Computed values

Within rev-vdW-DF2, H2* dissociation to 2 H* on Al3Sc(111) (Al/Sc termination, 6.0 I/nm² precoverage) (surface cell area 1.16 nm²) (remark: not checked against measurements) is found to have a reaction energy with each species adsorbed separately of -0.56 eV.
Within rev-vdW-DF2//r2SCAN+rVV10, the etch step (*O)2Si(OH)2 + H2O(g) → (*O)Si(OH)3 + *OH (H2O breaking the Si-O back bond, with a neighbouring group of the surface as the proton's relay; once the site has reacted with 1 H2O) on SiO2 (amorphous, free surface OH: 1.4 nm⁻²) (Si site with initial Si-O bond lengths of 1.61, 1.63, 1.63 and 1.64 Å, cleavage of the 1.63 Å bond, 1.45 nm² surface cell) (remark: not checked against measurements; one patch of a glass that a learned potential made; one site of one small amorphous model; other bonds change too; the surface is metastable, as it has a lower form) is found to have an energy change on forming the product from the separated reactants of 0.51 eV.
the conversion of surface-bound CH3CH2I to surface-bound C2H5 and one I adatom on Mo(110) with acac preadsorbed at an areal density of 2.3 nm⁻² (1.75 nm² cell, acac: acetylacetonate) was studied in rev-vdW-DF2 (remark: not checked against measurements; the layer rearranges into a higher form than its reference, and a lower one may exist; the layer has a lower arrangement that the search missed), where its reaction energy with each species adsorbed separately equals -2.06 eV.
Within r2SCAN+rVV10//rev-vdW-DF2, dissociation of adsorbed CH4 into CH3* and H* on Al-terminated ZrAl3(110) (D0₂₃ structure) (remark: not checked against measurements) is found to have a reaction energy with each species adsorbed separately of 0.12 eV.
Within PBE0-D3(BJ) on r2SCAN+rVV10 geometries, the reaction Na-O + HF → Na-F + H-O of one molecule with one Na-O bond in amorphous Na2Si2O5 (at one 2.39 Å bond picked as typical, with the attacked Na bonded to 4 O, and the leaving O to 1 Si and 5 Na at angles of 80°, 81°, 105°, 117° and 155° to the bond) (remark: the same calculation in r2SCAN+rVV10 missed its lab check on reaction energies; a learned potential made the glass; other bonds change too; the search is unsure in glasses with a metal; the molecule falls apart with no barrier) is found to have a ΔrE relative to the infinitely separated molecule and glass, negative if exoergic of -0.89 eV.
Within rev-vdW-DF2, the reaction Al(acac)Cl* → Al(acac)* + Cl* on Al/Cu-terminated θ-CuAl2(101) (acac: acetylacetonate) (remark: this method puts whole depositions too far uphill) is found to have a reaction energy with each species adsorbed separately of 0.63 eV.
Within optB88-vdW//rev-vdW-DF2, the reaction N2O* → NO* + N* on Ru(0001) precovered with 2.9 TMM per nm² (1.02 nm² cell, tmm: trimethylenemethane) (remark: not checked against measurements) is found to have a reaction energy with each species adsorbed separately of -2.00 eV.
H2* dissociation to 2 H* on NiSi(111) (Ni/Si termination, 6.9 Cl/nm² precoverage) (surface cell area 1.16 nm²) was studied in RPBE//rev-vdW-DF2 (remark: not checked against measurements; the layer rearranges into a higher form than its reference, and a lower one may exist), where its reaction energy with each species adsorbed separately equals 0.26 eV.
Within rev-vdW-DF2, the reaction of adsorbed 1-dimethylamino-2-propoxide with HCOOH* to form adsorbed 1-dimethylamino-2-propanol and HCOO* on Ni(111) (Hdmap: 1-dimethylamino-2-propanol, dmap: 1-dimethylamino-2-propoxide) (remark: not checked against measurements) is found to have a reaction energy with each species adsorbed separately of 0.13 eV.
cleavage of Si3H8* into SiH3SiH2SiH2* and H* on CoSi(100) with Co/Si termination and 1.9 preadsorbed EtCp per nm² (surface cell area 1.56 nm²) was studied in RPBE//rev-vdW-DF2 (remark: not checked against measurements; it may split as it lands), where its reaction energy with each species adsorbed separately equals -0.52 eV.
CH3O(ads) → HCHO(ads) + H(ads) on ε-TaN(10-11) (N termination) was studied in optB88-vdW//rev-vdW-DF2 (remark: not checked against measurements), where its reaction energy with each species adsorbed separately equals -0.62 eV.
The reaction Ga(C2H5)2* → GaC2H5* + H* + C2H4(g) (β-hydride elimination; the group's β H atom goes to a surface In atom that is bonded to its site) at two bonded surface atoms (In-H and As-Ga(C2H5)2) on otherwise clean (110)-oriented InAs surface (1.57 nm² surface cell) was studied in HSE06-D3(BJ)//r2SCAN+rVV10 (remark: not checked against measurements), where its net reaction energy to the desorbed, separated products equals 1.72 eV, its energy change of reaction up to the adsorbed products equals 1.11 eV and its energy required to desorb the gaseous product equals 0.61 eV.
Within RPBE//rev-vdW-DF2, the reaction Rh(C2H4)2(acac)* → Rh(C2H4)(acac)* + C2H4* on Rh(100) (acac: acetylacetonate) (remark: this method puts whole depositions too far uphill) is found to have a reaction energy with each species adsorbed separately of -1.07 eV.
Within optB88-vdW//rev-vdW-DF2, the reaction Ti(CH3CH(CH3)O)3(CH3C(CH3)O)* → Ti(CH3CH(CH3)O)3* + CH3C(CH3)O* on Si/Ti-terminated C54-TiSi2(131) (axes a < b < c) (remark: this method puts whole depositions too far uphill) is found to have a reaction energy with each species adsorbed separately of -1.14 eV.
The reaction Si2Cl6 → SiCl3* + SiCl3* (dissociative adsorption; SiCl3 = trichlorosilyl) on AlN(10-10) clean surface (0.93 nm² surface cell) was studied in HSE06-D3(BJ)//r2SCAN+rVV10 (remark: not checked against measurements), where its E(product) − E(separated reactants) equals -3.88 eV.
Within rev-vdW-DF2, the reaction AlH2(acac)* → AlH2* + acac* on Al-terminated Ni2Al3(10-11) (acac: acetylacetonate) (remark: this method puts whole depositions too far uphill; a bond is so stretched that an adsorbate may be little more than its pieces) is found to have a reaction energy with each species adsorbed separately of 0.34 eV.
The etch step (*Si)SiCl3 → *SiCl + SiCl2(g) (SiCl2 leaving; once the site has reacted with 2 Cl2) on dimerized Si0.5Ge0.5(100)-(2×1) with all dimer atoms singly capped by chlorine (the Si whose bonds of 2.06 Å and 2.46 Å are severed, initially bonded to Cl (2.05, 2.05, 2.06 Å) and Si (2.46 Å), simulation cell of 1.22 nm²) was studied in rev-vdW-DF2//r2SCAN+rVV10 (remark: r2SCAN+rVV10 missed its lab check on desorption; includes the strain of a crowded layer; may include the relief of strain in an etched pit; one random arrangement of the alloy), where its rxn energy (to sep. products) equals 0.92 eV and its E_des of the gaseous product equals 0.38 eV.
The etch step *CoF + *F → CoF2(g) (the Co is an adatom, and takes F from the terrace) on Co(0001) with 1.2 F per nm² on its terrace (0.84 nm² cell) was studied in rev-vdW-DF2//r2SCAN+rVV10 (remark: not checked against measurements; the initial surface has a lower form), where its ΔE_reaction (product adsorbed, most stable form found) equals -0.11 eV.
Within r2SCAN+rVV10//rev-vdW-DF2, Al(C2H5)F(a) → Al(C2H5)(a) + F(a) on the Al-terminated (100) face of NiAl (remark: this method puts whole depositions too far uphill) is found to have a reaction energy with each species adsorbed separately of -0.36 eV.
Within optB88-vdW//rev-vdW-DF2, AlI* → Al* + I* on Al/Rh-terminated RhAl(110) with 8.9 O/nm² preadsorbed (surface cell area 1.01 nm²) (remark: this method puts whole depositions too far uphill; the surface itself rearranges; may include a further rebuilding of the surface) is found to have a reaction energy with each species adsorbed separately of 0.15 eV.
the elementary step SiF3I* → SiF3* + I* at the Co/Si-terminated (110) surface of CoSi2 was studied in r2SCAN+rVV10//rev-vdW-DF2 (remark: not checked against measurements), where its reaction energy with each species adsorbed separately equals -1.42 eV.
The reaction O-H* + O-GaMe2* → (O)2GaMe* + CH4 (later ligand exchange; following O-H* + GaMe3 → O-GaMe2* + CH4; the grafted Ga is bonded to one O and one OH of the surface) on Si(100)-(2×1), with one OH and one H on each dimer, and every OH on the same side of the row (1.18 nm² cell) was studied in RPBE//r2SCAN+rVV10 (remark: not checked against measurements), where its E(separated products) − E(initial state) equals -0.51 eV, its E_adsorbed products − E_reactants, before desorption equals -0.41 eV and its ΔE_des (gaseous product) equals -0.10 eV.
The reaction CH3* → CH2* + H* (decomposition of an adsorbed fragment; the group's H moves to a surface P atom that is three or more bonds from its site, and its C atom bonds to a surface Ga atom that is two bonds from its site) at two bonded surface atoms (Ga-CH3 and P-H) on (110)-oriented GaP surface, otherwise free of adsorbates (1.25 nm² supercell) was studied in RPBE//r2SCAN+rVV10 (remark: not checked against measurements), where its ΔE_rxn equals 2.12 eV and its reaction energy (to the product, at the best site found) equals 1.34 eV.
cyclo[C(CC)CCHCHCH]* → cyclo[C(CC)CCCHCH]* + H* on Al/Ru-terminated RuAl(110) was studied in RPBE//rev-vdW-DF2 (remark: not checked against measurements), where its reaction energy with each species adsorbed separately equals 0.26 eV.